DFT results

At the r2SCAN ΔSCF on r2SCAN+rVV10 geometries level, a C atom (in C2H6In; bonded to 3 H and In; one of 2 alike) of the adsorbed product of the step InMe3 → InMe2* + Me* on pristine rutile TiO<sub>2</sub>(110) (coverage 0.87 per nm²) (remark: its lab check passed, but had no case like this; the product may have lower forms) shows a core-level C 1s binding energy (from the vacuum level of the adsorbate-free surface, calibrated to one measured line) of 289.54 eV.
According to PBEsol ΔSCF on r2SCAN+rVV10 geometries, a C atom (in a molecule with no bond to the surface; bonded to 3 H and C; one of 2 alike) of intact adsorbed Ru(EtCp)2 on hydroxylated α-Al2O3(0001), with 15.3 bridging OH per nm² (coverage 0.73 per nm²) (remark: its lab check passed, but had no case like this) has a core-level C 1s binding energy (from the vacuum level of the adsorbate-free surface, calibrated to one measured line) of 289.28 eV.
At the RPBE ΔSCF on r2SCAN+rVV10 geometries level, a C atom (bonded to O and 2 C, and to Cu of the surface; C-O 1.32 Å, C-C 1.39 to 1.52 Å, C-surface Cu 2.28 Å) of intact adsorbed hexafluoroacetylacetone (enol) on bare Cu(100) slab (coverage 0.99 per nm²) (remark: its lab check passed, but had no case like this) shows a core-level C 1s binding energy (from the Fermi level, calibrated to one measured line) of 285.65 eV.
According to PBEsol ΔSCF on r2SCAN+rVV10 geometries, a C atom (in C2H8NSi; bonded to 3 H and N; one of 2 alike) of reacted SiH3(NMe2) (split into C2H8NSi (on O) and H (on Si)) on dehydrated amorphous SiO<sub>2</sub> with strained, exposed Si sites and 1.4 free OH/nm² (coverage 0.69 per nm²) (remark: its lab check passed, but had no case like this; one small patch, and a learned potential made the glass; the surface is metastable, as it has a lower form; other products may be lower) has a core-level C 1s binding energy (from the vacuum level of the adsorbate-free surface, calibrated to one measured line) of 291.31 eV.
At the PBEsol ΔSCF on r2SCAN+rVV10 geometries level, a C atom (bonded to 2 O and C, and to O and La of the surface) of intact adsorbed acetic acid on unfunctionalized (0001) face of hexagonal La<sub>2</sub>O<sub>3</sub> (coverage 0.83 per nm²) (remark: its lab check passed, but had no case like this; at best metastable, as a reacted form is lower; a little less sure, as it converged slowly) shows a core-level C 1s binding energy (from the vacuum level of the adsorbate-free surface, calibrated to one measured line) of 293.12 eV.
According to r2SCAN ΔSCF on r2SCAN+rVV10 geometries, a C atom (in C5H4; bonded to 2 C, and to 2 Ir of the surface) of the adsorbed product of the step C5H5* → C5H4* + H* (earlier: Cp is adsorbed alone) on bare Ir(111) slab (coverage 0.98 per nm²) (remark: its lab check passed, but had no case like this; the product may have lower forms) has a core-level C 1s binding energy (from the Fermi level, calibrated to one measured line) of 284.09 eV.
According to r2SCAN ΔSCF on r2SCAN+rVV10 geometries, a C atom (in C4F5; bonded to 2 C and F; C-C 1.35 to 1.43 Å, C-F 1.37 Å) of reacted hexafluorobutadiene (split into F (on Hf) and C4F5 (on O)) on HfO<sub>2</sub>(-111) (monoclinic, hydroxylated, 2.3 terminal OH + 2.3 bridging OH + 2.3 H<sub>2</sub>O per nm²) (coverage 0.76 per nm²) (remark: its lab check passed, but had no case like this; other products may be lower) has a core-level C 1s binding energy (from the vacuum level of the adsorbate-free surface, calibrated to one measured line) of 291.41 eV.
According to HSE06 ΔSCF on r2SCAN+rVV10 geometries, a C atom (in a molecule with no bond to the surface; bonded to 2 H and 2 C) of intact adsorbed Si(nPr)(OMe)3 on Si<sub>3</sub>N<sub>4</sub>(0001) (β phase, NH<sub>2</sub>: 6.0 nm⁻², NH: 6.0 nm⁻²) (coverage 0.67 per nm²) (remark: its lab check passed, but had no case like this) has a core-level C 1s binding energy (from the vacuum level of the adsorbate-free surface, calibrated to one measured line) of 289.79 eV.
According to PBEsol ΔSCF on r2SCAN+rVV10 geometries, a C atom (bonded to 3 H and O; one of 4 alike) of intact adsorbed Ti(OMe)4 on Si(100)-(2×1) with one OH and one H coadsorbed on each dimer in a non-alternating arrangement along the row (coverage 0.85 per nm²) (remark: its lab check passed, but had no case like this; the surface is metastable, as it has a lower form; at best metastable, as a reacted form is lower) has a core-level C 1s binding energy (from the vacuum level of the adsorbate-free surface, calibrated to one measured line) of 291.01 eV.
According to PBEsol ΔSCF on r2SCAN+rVV10 geometries, a C atom (in CH3; bonded to 3 H, and to Zn of the surface) of the adsorbed product of the step AlMe2(OiPr) → AlMe(OiPr)* + Me* on bare wurtzite ZnO(10-10) (coverage 0.75 per nm²) (remark: its lab check passed, but had no case like this; the product may have lower forms) has a core-level C 1s binding energy (from the vacuum level of the adsorbate-free surface, calibrated to one measured line) of 288.00 eV.
According to PBEsol ΔSCF on r2SCAN+rVV10 geometries, a C atom (bonded to H and 2 C, and to Ta of the surface) of intact adsorbed pyridine on bare Ta(110) (coverage 0.81 per nm²) (remark: its lab check passed, but had no case like this) has a core-level C 1s binding energy (from the Fermi level, calibrated to one measured line) of 284.63 eV.